First-principles data

(010) YPd surface (space group Cmcm, No. 63) by DFT-r2SCAN -> work function 2.99 eV